{"formula": "SrMgOS", "sg": "R3m", "case": "at 8 GPa", "xc": "DFT-PBE", "electron effective mass m* [m_e]": 0.34}
{"formula": "WMo3Te8", "sg": "Pmm2, no. 25", "case": "[001] axis strained uniaxially by +2%", "xc": "rev-vdW-DF2", "remark": "doubtful", "electron effective mass m* [m_e]": 0.51}
{"formula": "ScInN2", "sg": "R-3m, no. 166", "xc": "rev-vdW-DF2", "electron effective mass m* [m_e]": 0.71}
{"formula": "InScO3", "sg": "R3c, no. 161", "case": "at 15 GPa", "xc": "DFT-PBEsol", "electron effective mass m* [m_e]": 0.41}